YNbN₂O (Pmc2₁, orthorhombic) was studied in MACE-MPA-0 (machine-learned potential), where its bulk modulus equals 118 GPa.

Ti₂CuAl₃ (P3m1, trigonal) was studied in r2SCAN-L (remark: doubtful: it includes the strain energy of another functional's geometry), where its formation enthalpy equals -0.16 eV per atom.

W substituting for Al in Pt3Al (I4/mcm) (1 in 8) was studied in DFT-PBEsol, where its D(E) averaged from about 0.4 eV below to about 0.4 eV above EF equals 0.494 states/eV per atom.

The (111) surface of L12 YPd3 (Pm-3m) (11.7 Å film) was studied in r2SCAN+SOC, where its E_vac − EF equals 4.07 eV.

Within DFT-PBEsol, a Bi atom occupying a Mg lattice site (Bi_Mg) in MgV₂O₄ (I4₁/amd, tetragonal) (on 1 of 4 sublattice sites) (remark: not the ground state) is found to have a substitution energy of 5.52 eV.

A neutral Zn-on-Y antisite (ZnY) (8-fold site) in Y₄FeZn₃ (P4/mmm, tetragonal) (simulation box of 32 atoms) was studied in DFT (LDA), where its D(E) averaged from about 0.4 eV below to about 0.4 eV above EF equals 1.054 states/eV per atom, its spin polarisation of the electronic states near the Fermi level equals -32.26 % and its maximum local spin moment equals 1.916 μB.

Within rVV10, a sheet of Bi3S4 (R-3m) (1 layer) is found to have a cleavage energy Ecl of 0.36 J/m^2.

Within DFT-PBEsol, Ir₂PtCo₃ (P4/mmm, tetragonal) is found to have a D(E) averaged from about 0.4 eV below to about 0.4 eV above EF of 1.321 states/eV per atom, a spin polarisation of the electronic states near the Fermi level of -10.71 %, a shear modulus (VRH average) of 164.7 GPa, an E_Hill of 414.1 GPa, a second-order elastic constant C11 of 563.4 GPa and a second-order elastic constant C12 of 121.2 GPa.

BaSrPtZn (R3m, rhombohedral) was studied in r2SCAN+SOC, where its D(E) averaged from about 0.2 eV below to about 0.2 eV above EF equals 0.602 states/eV per atom.

Within vdW-DF, a neutral Li vacancy defect (VLi) (site 1 of 6) in Li₃TaO₄ (P2/c, monoclinic) (simulation box of 48 atoms) is found to have a total spin magnetic moment of the cell of 1 μB and a maximum local spin moment of 0.507 μB.

Within DFT-HSE06, CsSrBr3 (R3c) is found to have a calculated bandgap energy of 5.73 eV.

A Pb atom occupying a Sb lattice site (PbSb) in YZrSb (I4/mmm, tetragonal) (on 1 of 10 sublattice sites) was studied in DFT-r2SCAN, where its substitution energy equals 1.29 eV.